Computed values

Formula	Symmetry	Method	Electronic DOS in a window of about ±0.4 eV centered on the Fermi energy [states/eV per atom]	Spin polarization P close to the Fermi level [%]	Largest on-site spin moment [Bohr magnetons]	E_mix (ref. La2InGe2 and Ce2InGe2, both P4/mbm) [meV per atom]
InCeLaGe2	Cmmm, orthorhombic	DFT-PBEsol	2.042	41.44	0.557	7.603